Relaxed structures from a DFT study of these cases:
- an O vacancy with added N near the interface of SiO2 on GaN(1-100)
- an O vacancy near the interface of SiO2 on GaN(1-100)

They can include metastable forms and reference structures, such as a clean host or a free molecule. Learned potentials proposed many of the starting structures, and made any amorphous part.

A periodic cell (Ga80H4N81O69Si35, charge +3), relaxed in HSE06:
269
Lattice="12.7344 0 0 0 10.3688 0 -0.7418 0.9081 25.2844" pbc="T T T"
N 10.9 4.697 0.424
Ga 10.912 2.722 0.59
N 4.594 4.837 0.638
Ga 10.962 7.937 0.646
Ga 1.401 8.048 0.587
N 1.466 10.039 0.607
Ga 1.411 2.797 0.69
N 7.725 4.612 0.715
N 1.406 4.748 0.675
N 10.858 9.884 0.658
Ga 4.596 2.878 0.798
Ga 7.738 8.026 0.812
Ga 4.536 8.058 0.8
N 4.624 10.005 0.839
Ga 7.737 2.695 0.933
N 7.697 9.966 0.921
Ga 12.531 0.24 1.496
Ga 9.356 5.34 1.545
Ga 12.494 5.422 1.468
N 12.515 2.188 1.579
Ga 2.977 5.479 1.592
N 9.361 7.3 1.631
N 12.564 7.375 1.592
Ga 9.365 0.216 1.722
Ga 2.985 0.284 1.691
N 2.991 2.234 1.689
N 9.406 2.153 1.731
Ga 6.177 5.409 1.662
N 2.922 7.421 1.677
N 6.16 7.362 1.698
Ga 6.138 0.273 1.841
N 6.123 2.205 1.837
Ga 12.514 2.826 3.413
N 2.979 4.814 3.441
N 9.351 4.778 3.43
N 12.51 4.79 3.355
Ga 12.542 8.012 3.419
N 12.53 9.975 3.382
Ga 9.37 2.823 3.523
Ga 2.971 2.858 3.502
N 6.16 4.803 3.509
Ga 2.939 8.029 3.499
Ga 6.149 8.008 3.547
Ga 9.355 7.983 3.488
N 9.35 9.931 3.532
N 2.968 9.986 3.505
Ga 6.153 2.854 3.612
N 6.152 9.951 3.619
Ga 1.358 5.431 4.337
Ga 10.952 5.418 4.343
Ga 10.971 0.231 4.379
Ga 1.356 0.256 4.369
N 1.36 2.211 4.384
N 10.962 2.185 4.415
Ga 4.55 5.443 4.404
Ga 7.773 5.42 4.402
N 1.358 7.383 4.418
N 4.539 7.39 4.432
N 7.765 7.368 4.424
N 10.963 7.371 4.388
Ga 7.772 0.237 4.456
Ga 4.537 0.255 4.458
N 4.543 2.207 4.464
N 7.777 2.193 4.462
Ga 1.364 2.845 6.215
Ga 10.935 2.837 6.235
N 1.368 4.801 6.201
N 4.567 4.803 6.249
N 10.932 4.794 6.204
Ga 1.371 8.027 6.245
Ga 10.951 8.019 6.232
N 1.369 9.982 6.219
N 10.945 9.971 6.229
Ga 7.763 2.841 6.283
Ga 4.556 2.85 6.276
N 7.761 4.795 6.257
Ga 4.547 8.027 6.27
Ga 7.755 8.018 6.267
N 4.549 9.975 6.28
N 7.756 9.968 6.283
Ga 2.96 5.441 7.13
Ga 12.514 5.436 7.131
Ga -0.206 10.615 7.149
N 2.953 2.205 7.152
N 6.16 2.208 7.186
N 9.355 2.204 7.2
N 12.516 2.2 7.154
Ga 6.162 5.435 7.17
Ga 9.362 5.43 7.164
N -0.202 7.388 7.2
N 2.953 7.393 7.205
N 6.147 7.386 7.179
N 9.365 7.382 7.162
Ga 2.949 10.62 7.155
Ga 6.15 10.619 7.164
Ga 9.36 10.617 7.158
Ga -0.236 2.848 8.964
Ga 2.967 2.849 8.963
Ga 9.332 2.848 9.034
Ga 6.164 2.854 9.011
N -0.228 4.804 8.984
N 2.971 4.806 8.978
N 6.166 4.809 9.034
N 9.361 4.798 9.023
Ga -0.195 8.033 9.043
Ga 2.964 8.04 9.048
Ga 6.146 8.027 9.012
Ga 9.363 8.03 8.989
N -0.21 9.98 8.995
N 2.964 9.984 8.995
N 6.145 9.978 8.992
N 9.344 9.987 8.997
N 1.363 2.185 9.844
Ga 1.37 5.484 9.836
N 4.559 2.208 9.904
Ga 4.556 5.448 9.907
N 7.764 7.381 9.877
Ga 1.383 10.591 9.913
Ga 4.557 10.611 9.903
Ga 7.731 10.643 9.886
Ga 10.936 10.629 9.897
N 7.731 2.231 9.985
N 10.933 2.221 9.956
Ga 7.778 5.429 9.954
Ga 10.94 5.426 9.963
N 4.546 7.395 9.995
N 10.95 7.376 9.956
N 1.397 7.42 10.063
Ga 1.345 2.884 11.587
N 1.367 4.855 11.641
Ga 4.557 2.853 11.701
Ga 7.773 8.066 11.658
N 4.545 9.98 11.729
N 7.707 10.014 11.691
N 10.929 9.971 11.713
Ga 7.702 2.863 11.846
Ga 10.915 2.859 11.786
N 4.541 4.811 11.783
N 7.808 4.804 11.817
Ga 4.594 8.045 11.839
Ga 10.931 8.024 11.767
N 1.404 9.952 11.763
N 10.95 4.807 11.868
Ga 1.399 8.033 11.975
N 2.909 2.262 12.526
N -0.17 2.145 12.614
Ga 2.928 5.471 12.568
N 6.25 7.372 12.62
Ga -0.217 10.52 12.647
Ga 9.313 10.607 12.6
N 9.327 2.171 12.664
Ga -0.167 5.439 12.708
Ga 6.186 5.43 12.682
N 9.317 7.447 12.666
Ga 2.982 10.599 12.695
Ga 6.134 10.578 12.708
N 6.055 2.188 12.81
Ga 9.354 5.47 12.86
N -0.242 7.371 12.892
N 3.08 7.351 13.09
H 9.368 2.436 13.649
Si 2.748 2.721 14.163
N 0.616 4.305 14.16
O 2.011 4.323 14.151
O 6.206 4.492 14.235
O 6.064 9.559 14.214
O 9.145 9.808 14.195
H 3.078 10.416 14.213
Si 0.106 2.594 14.256
Si 6.364 7.995 14.276
Si 9.211 8.216 14.273
O -0.238 9.671 14.258
Si 5.758 2.977 14.39
Si 12.147 8.128 14.51
O 9.656 5.095 14.624
O 1.496 1.956 14.818
O 4.155 2.946 14.8
O 5.198 7.086 14.933
Si 3.615 7.448 14.877
O 7.824 7.625 14.892
O 10.611 7.812 14.943
O 11.535 2.22 15.05
O 6.352 2.136 15.597
O 2.863 6.313 15.749
O 0.192 7.408 15.708
O 3.584 8.873 15.652
O 8.211 3.699 16.246
Si 9.447 4.713 16.184
Si 11.4 2.464 16.669
O 10.741 3.911 16.761
Si 7.244 2.594 16.867
O 7.999 1.244 17.264
O 10.605 1.211 17.256
O 0.153 2.527 17.265
O 9.24 5.841 17.315
Si 0.023 7.488 17.344
Si 3.808 9.097 17.277
Si 2.735 6.315 17.401
O 2.663 10.186 17.622
O 0.264 9.044 17.694
O 1.19 6.48 17.834
O 3.582 7.604 17.879
O 11.364 7.073 17.996
O 5.195 9.587 17.961
O 6.469 3.182 18.144
O 3.327 4.981 18.061
Si 9.288 1.045 18.184
Si 1.366 9.854 18.54
Si 9.992 6.475 18.61
O 9.221 9.964 18.808
Si 0.463 2.369 18.856
O 0.759 0.823 19.168
O 1.696 3.283 19.212
O 8.915 7.503 19.2
O 9.358 2.211 19.307
Si 3.096 4.01 19.347
O 4.252 2.908 19.413
Si 5.827 2.634 19.531
Si 5.618 9.894 19.528
O 6.071 1.061 19.668
O 11.906 2.875 19.656
O 1.883 8.856 19.671
Si 8.57 8.921 19.847
O 10.399 5.569 19.911
O 6.952 9.063 19.968
Si 10.564 2.373 20.389
O 4.309 9.667 20.479
O 3.063 4.803 20.741
O 6.467 3.343 20.841
Si 2.964 8.818 20.857
O 10.866 0.913 20.964
O 3.483 7.331 21.051
O 8.175 5.319 21.202
O 5.497 5.736 21.215
O 9.391 9.112 21.248
Si 9.771 5.061 21.323
O 10.109 3.483 21.459
Si 3.916 5.893 21.536
Si 6.721 4.749 21.588
O 12.057 9.005 21.771
Si 10.702 9.912 21.793
O 2.064 9.237 22.118
O 10.345 5.743 22.718
Si 0.586 9.323 22.773
O 3.553 5.748 23.124
O 0.303 10.9 23.122
O 6.715 4.697 23.219
O 10.53 10.41 23.32
O 2.629 0.895 23.866
O 5.431 11.038 23.91
O 8.209 10.984 23.857
O 8.284 6.659 23.985
Si 9.894 6.46 24.102
O 0.576 8.454 24.136
O 5.665 6.878 24.169
Si 9.746 1.017 24.29
Si 1.095 1.301 24.262
Si 6.92 5.884 24.273
O 10.065 2.582 24.376
O 0.796 2.862 24.378
Si 4.065 6.619 24.368
O 10.479 7.907 24.386
Si 6.861 1.151 24.546
Si 4.035 1.292 24.507
O 3.481 8.088 24.526
H 7.152 8.683 24.535
O 4.112 2.881 24.558
O 6.976 2.716 24.669
H 0.696 5.985 24.991

A periodic cell (Ga80H4N80O70Si35), relaxed in r2SCAN:
269
Lattice="12.7344 0 0 0 10.3688 0 -0.7418 0.9081 25.2844" pbc="T T T"
N 10.874 4.722 0.395
Ga 1.383 2.826 0.638
Ga 10.886 2.754 0.567
N 1.378 4.783 0.638
N 4.567 4.9 0.627
Ga 10.924 7.963 0.614
Ga 1.381 8.078 0.607
N 1.447 10.063 0.567
N 7.701 4.664 0.684
Ga 7.718 8.057 0.667
N 10.827 9.922 0.658
Ga 4.576 2.935 0.771
Ga 4.537 8.119 0.806
N 4.609 10.069 0.807
Ga 7.714 2.745 0.907
N 7.683 10.023 0.879
Ga 12.461 5.456 1.442
Ga 12.502 0.273 1.475
N 12.495 2.222 1.544
Ga 9.325 5.402 1.525
N 2.96 2.28 1.647
Ga 2.945 5.522 1.576
Ga 6.156 5.474 1.649
N 9.327 7.348 1.583
N 12.53 7.409 1.565
Ga 2.965 0.33 1.663
Ga 9.321 0.254 1.709
N 9.382 2.196 1.699
N 6.147 7.417 1.669
N 2.908 7.462 1.66
Ga 6.134 0.318 1.812
N 6.096 2.257 1.802
N 12.46 4.825 3.321
N 12.486 10.012 3.35
Ga 12.471 2.864 3.384
N 9.306 4.816 3.393
N 2.927 4.852 3.413
Ga 9.31 8.014 3.422
Ga 12.487 8.048 3.396
Ga 2.925 2.898 3.471
Ga 9.332 2.866 3.493
N 6.113 4.845 3.48
Ga 6.123 8.048 3.502
Ga 2.902 8.069 3.483
N 2.922 10.028 3.47
N 9.306 9.97 3.505
Ga 6.112 2.897 3.58
N 6.108 9.997 3.584
Ga 1.306 0.294 4.341
N 1.315 2.249 4.349
Ga 1.303 5.472 4.311
Ga 10.899 5.462 4.317
N 10.906 7.41 4.348
Ga 4.496 0.294 4.428
Ga 7.727 0.274 4.43
Ga 10.917 0.267 4.353
N 4.496 2.248 4.426
N 7.736 2.232 4.423
N 10.92 2.223 4.383
Ga 4.502 5.489 4.377
Ga 7.729 5.468 4.367
N 1.309 7.422 4.377
N 4.502 7.434 4.393
N 7.729 7.411 4.386
Ga 1.299 2.881 6.188
Ga 4.492 2.889 6.243
Ga 7.708 2.878 6.245
Ga 10.875 2.874 6.209
N 1.292 4.835 6.165
N 4.495 4.842 6.214
N 7.701 4.829 6.204
N 10.861 4.828 6.169
Ga 1.296 8.062 6.21
Ga 4.487 8.064 6.233
Ga 7.702 8.059 6.22
Ga 10.872 8.055 6.187
N 1.294 10.019 6.179
N 4.481 10.016 6.243
N 7.697 10.01 6.25
N 10.878 10.009 6.192
Ga 2.874 0.285 7.123
Ga 6.086 0.287 7.13
Ga 9.296 0.282 7.136
Ga 12.452 0.284 7.125
N 2.888 2.243 7.116
N 6.101 2.245 7.138
N 12.453 2.238 7.126
Ga 2.88 5.483 7.101
Ga 6.106 5.481 7.114
Ga 9.286 5.47 7.13
Ga 12.437 5.473 7.109
N 2.882 7.43 7.137
N 6.098 7.427 7.116
N 9.293 7.421 7.135
N 12.442 7.421 7.131
N 9.293 2.24 7.167
Ga 2.881 2.89 8.935
N 2.865 4.844 8.944
N 2.854 10.014 8.944
Ga 6.093 2.893 8.963
Ga 9.261 2.881 9.006
Ga 12.42 2.878 8.951
N 6.103 4.84 8.955
N 9.256 4.829 8.978
N 12.399 4.83 8.954
Ga 2.861 8.06 8.996
Ga 6.072 8.069 8.957
Ga 9.263 8.066 8.974
Ga 12.418 8.066 8.971
N 6.066 10.024 8.951
N 9.265 10.023 8.967
N 12.422 10.018 8.956
N 1.29 2.221 9.82
N 4.489 2.239 9.838
Ga 1.251 5.505 9.843
Ga 4.489 5.513 9.803
Ga 4.449 10.643 9.846
N 10.851 2.245 9.93
Ga 7.684 5.471 9.913
Ga 10.823 5.467 9.929
N 1.239 7.443 9.908
N 4.486 7.448 9.857
N 7.67 7.418 9.868
N 10.839 7.417 9.923
Ga 1.28 10.627 9.893
Ga 7.653 10.671 9.852
Ga 10.852 10.651 9.9
N 7.655 2.265 9.951
Ga 1.27 2.881 11.595
Ga 4.489 2.89 11.629
N 4.507 4.828 11.625
N 1.225 4.822 11.672
Ga 7.607 8.09 11.691
N 1.261 10.023 11.725
N 7.631 10.046 11.653
N 10.834 10.003 11.721
N 4.408 10.059 11.657
Ga 7.639 2.882 11.808
Ga 10.847 2.892 11.763
N 7.669 4.821 11.817
N 10.771 4.838 11.787
Ga 10.809 8.048 11.755
Ga 1.268 8.07 11.825
Ga 4.431 8.09 11.771
Ga 2.854 5.589 12.352
N 2.874 2.324 12.524
Ga 6.052 5.585 12.496
N 2.853 7.405 12.521
N -0.246 2.195 12.616
N 9.251 2.192 12.65
N 6.073 7.465 12.623
Ga 6.019 10.564 12.587
Ga 9.219 10.617 12.608
Ga -0.339 5.447 12.683
N 9.182 7.455 12.663
Ga -0.315 10.57 12.704
Ga 2.859 10.592 12.713
N 6.015 2.218 12.777
Ga 9.227 5.49 12.843
N 12.347 7.377 12.824
H 9.28 2.487 13.628
Si 2.852 2.969 14.109
O 3.121 4.668 14.088
O 5.823 9.651 14.103
Si -0.069 2.878 14.213
O -0.382 4.442 14.216
O 9.04 9.804 14.203
H 2.826 10.31 14.219
Si 9.052 8.2 14.283
O -0.335 9.617 14.275
Si 5.677 2.756 14.394
O 5.682 4.452 14.352
Si 12.054 8.061 14.471
O 9.16 4.979 14.622
Si 6.024 8.135 14.645
O 4.849 6.837 14.667
O 1.454 2.653 14.791
O 4.156 2.425 14.875
O 7.628 7.665 14.878
O 10.494 7.762 14.926
Si 4.408 5.363 14.973
O 11.703 1.918 15.068
O 6.593 2.215 15.556
O 0.186 7.28 15.601
Si 9.237 4.653 16.203
O 5.616 8.542 16.211
O 3.908 5.098 16.442
O 10.232 3.412 16.486
Si 11.321 2.256 16.597
O 7.796 4.118 16.765
Si 7.206 2.64 17.008
O 3.254 9.747 17.116
O 8.235 1.441 17.238
O 9.684 5.808 17.24
Si 0.439 7.242 17.212
O 10.767 0.925 17.337
O -0.093 2.804 17.342
Si 4.571 8.787 17.368
O 1.658 6.179 17.49
O 0.859 8.735 17.637
Si 3.255 5.946 17.685
O 3.986 7.348 17.849
O 11.861 6.87 18.087
Si 1.986 9.759 18.15
Si 9.417 1.056 18.237
O 6.213 2.674 18.274
O 1.271 0.82 18.369
Si 10.363 6.449 18.561
O 5.378 9.453 18.584
Si 0.632 2.266 18.684
O 3.694 4.975 18.878
O 9.345 7.614 19.029
O 9.032 10.111 19.027
O 1.804 3.268 19.089
O 9.678 2.296 19.253
O 2.54 9.255 19.566
Si 3.173 3.722 19.745
Si 5.804 2.308 19.805
O 4.195 2.477 19.815
O -0.44 2.39 19.878
O 10.53 5.54 19.913
Si 8.773 8.812 19.937
Si 5.856 9.623 20.099
O 6.225 0.827 20.273
O 7.197 8.73 20.316
Si 10.789 2.277 20.442
O 3.224 7.023 20.818
O 6.5 3.297 20.88
Si 3.134 8.638 20.915
O 10.754 0.809 21.064
O 8.227 5.219 21.119
O 4.655 9.203 21.117
O 3.047 4.364 21.218
O 5.426 5.652 21.248
Si 9.846 5.014 21.296
O 9.578 8.892 21.341
O 10.348 3.472 21.434
Si 6.737 4.73 21.575
Si 3.822 5.738 21.588
O -0.601 8.929 21.806
Si 10.776 9.816 21.912
O 2.086 9.018 22.067
O 10.344 5.73 22.701
Si 0.666 9.246 22.789
O 0.381 10.844 23.057
O 6.785 4.721 23.194
O 3.436 5.872 23.159
O 10.595 10.37 23.418
O 2.642 0.92 23.813
O 8.229 11.06 23.8
O 8.282 6.692 23.934
O 5.433 11.12 23.862
Si 9.883 6.477 24.077
O 5.631 6.858 24.09
Si 1.099 1.301 24.223
Si 6.917 5.926 24.247
O 0.628 8.421 24.169
Si 9.757 1.044 24.291
O 10.101 2.611 24.338
O 0.765 2.861 24.324
Si 4.045 6.702 24.378
O 10.497 7.917 24.35
H 7.002 8.782 24.442
Si 6.872 1.199 24.517
Si 4.035 1.349 24.477
O 4.074 2.946 24.516
O 3.508 8.192 24.508
O 6.973 2.77 24.636
H 0.67 6.048 24.962
